DFT-PBEsol run on Ca2PdAu(110) surface (Fm-3m, #225), film thickness 12.5 Å (remark: doubtful) finished: density of states within about 0.2 eV of the Fermi energy = 0.533 states/eV per atom
rVV10 run on VPt3S8 (P-3m1, #164), Nb dopant on a Pt site (Nb_Pt) (site 1 of 2), 1 in every 9 substituted (remark: doubtful: the run may have ended in a false, metastable or unconverged electronic or spin state) finished: DOS spin polarization near EF = 61.72 %, net spin magnetic moment per cell = 4.125 μ_B
DFT (r2SCAN) run on Mn2FeCo(11-20) surface (R3m, #160), film thickness 4.9 Å (remark: doubtful) finished: workfunction = 3.93 eV
DFT-PBEsol run on orthorhombic perovskite bismuth indate(100) surface (Pna2_1, #33), film thickness 6.0 Å finished: specific surface energy = 0.78 J m-2
hybrid DFT (HSE06) run on SrY2Ni4Ga2(010) surface (C2/m, #12), film thickness 8.1 Å (remark: doubtful: it includes the strain energy of another functional's geometry) finished: specific surface energy = 1.35 J m-2
DFT (r2SCAN) run on ordered TiSi1.25Ge0.75 (Cm, #8) finished: cell volume per atom = 14.9 Å³ per atom
BEEF-vdW run on NbNi8 (I4/mmm, #139) finished: density of states within about 0.2 eV of the Fermi energy = 1.229 states/eV per atom, DOS spin polarization near EF = -26.56 %, largest local magnetic moment (spin contribution) = 0.158 μ_B
DFT-PBEsol run on RbSnCl3 (P21/m), (100) surface, 11.0 Å film finished: VBM depth below vacuum = 5.97 eV
DFT (LDA) run on ScBiS3 (P2_1/m, #11), P dopant on a S site (P_S) (next to 3 Bi), 1 in every 24 substituted (remark: doubtful) finished: computed largest spacing between adjacent energy levels near the Fermi level = 0.844 eV
HSEsol run on Ba3SiCl2 (Immm), (100) surface, 4.7 Å film finished: computed bandgap energy = 0.56 eV
hybrid DFT (HSE06) run on Mo2Si (I4/mcm), Ta substituting for Mo, 1 in 16 finished: density of states within about 0.4 eV of the Fermi energy = 0.529 states/eV per atom
hybrid DFT (HSE06) run on SrCaGe (P4/nmm), In substituting for Ca, 1 in 8 (remark: doubtful: it includes the strain energy of another functional's geometry) finished: ΔE_sub = 0.57 eV
LC-ωPBE run on K2RuBr6 (C2/m), neutral H interstitial, 36-atom cell (remark: doubtful) finished: computed largest spacing between adjacent energy levels near the Fermi level = 4.402 eV, computed E_gap (HOMO-LUMO) = 4.402 eV
WC run on orthorhombic lanthanum gallium oxide (Pnma, #62), Ca dopant on a La site (Ca_La), 1 in every 8 substituted (remark: doubtful: it includes the strain energy of another functional's geometry) finished: ΔE_sub = 3.57 eV
HISS run on AuCu2(001) surface (I4_1/amd, #141), film thickness 11.5 Å (remark: doubtful: the k-mesh, or the interpolation on it, may be too coarse) finished: workfunction = 4.79 eV
DFT (r2SCAN) run on Sr3ZrAl2O9 (P-3m1) finished: density of states within about 0.4 eV of the Fermi energy = 0.541 states/eV per atom
DFT (r2SCAN) run on InMnF3(100) surface (Ama2, #40), film thickness 6.1 Å (remark: not the ground state) finished: net magnetization = 1.00 μB per atom
DFT (r2SCAN) run on PdTeO3 (P2_1/m, #11), two-dimensional (2D) nanosheet, thickness of 2 layers finished: reciprocal of the direction-averaged inverse hole effective mass = 1.488 mₑ
hybrid DFT (HSE06) run on zinc-blende cadmium(II) selenide (F-43m, #216), Ti dopant on a Cd site (Ti_Cd), 1 in every 16 substituted finished: computed largest spacing between adjacent energy levels near the Fermi level = 1.040 eV, computed E_gap (HOMO-LUMO) = 0.560 eV, net spin magnetic moment per cell = 2 μ_B, largest local magnetic moment (spin contribution) = 1.661 μ_B; vs expt.: undoped CdSe (zincblende, F-43m): band gap = 1.7 eV (300 K)
r²SCAN+D3(BJ)-ATM run on TiSnS4 (P-3m1), Al substituting for Ti, 12.5% Al (remark: doubtful) finished: net spin magnetic moment per cell = 1 μ_B
EAM (force field) run on TaMoNiAl (F-43m), (110) surface, 4.3 Å film finished: specific surface energy = 1.48 J m-2
DFT (r2SCAN) run on MnRh2Ga (Fm-3m), Ni substituting for Mn, 25% Ni finished: density of states within about 0.4 eV of the Fermi energy = 0.457 states/eV per atom, DOS spin polarization near EF = 33.65 %, net spin magnetic moment per cell = 15.81 μ_B, largest local magnetic moment (spin contribution) = 3.907 μ_B
mBEEF run on SnPtO4, Ge substituting for Sn in a sheet, 16.7% Ge finished: EA = 5.35 eV
r²SCAN+D3(BJ) run on barium zinc oxide(010) surface (Pna2_1, #33), film thickness 3.7 Å finished: VBM depth below vacuum = 3.67 eV
DFT (r2SCAN) run on Ag8Sn3 (C2/m, #12) finished: lattice parameter a = 9.381 Å, cell length b = 4.248 Å, c-axis lattice parameter = 10.88 Å, density ρ = 9.617 g cm⁻³, average nearest-neighbor distance ⟨dNN⟩ = 2.941 Å, ∠(a, c) of the conventional cell = 103.9 deg
PET-OMat-S (machine-learned potential) run on MnAuSe4 (P2/m, #10) finished: heat of formation = -0.25 eV atom⁻¹
DFT (r2SCAN) run on La3Ir8In (Cm, #8), Ag dopant on an Ir site (Ag_Ir) (site 2 of 4), 1 in every 24 substituted finished: ΔE_sub = 0.47 eV
DFT (LDA) run on Y2Cr3Al (R-3m, #166) finished: density of states within about 0.4 eV of the Fermi energy = 1.366 states/eV per atom
DFT (r2SCAN) run on RbBrF2 (R-3m), (11-20) surface, 4.6 Å film finished: specific surface energy = 0.14 J m-2
HISS run on Mg2FeTaO6 (R3, #146), Cl dopant on an O site (Cl_O) (site 1 of 2), doped with 4.17% chlorine (remark: not the ground state) finished: computed E_gap (HOMO-LUMO) = 1.955 eV, net spin magnetic moment per cell = 19 μ_B, largest local magnetic moment (spin contribution) = 4.212 μ_B
DFT (r2SCAN) run on PdAu2Sn3 (R-3c, #167), Ga dopant on a Sn site (Ga_Sn), doped with 8.33% gallium finished: density of states within about 0.4 eV of the Fermi energy = 0.346 states/eV per atom
DFT (r2SCAN) run on Ta5W4Ru (P4/mmm, #123) finished: density of states within about 0.4 eV of the Fermi energy = 0.552 states/eV per atom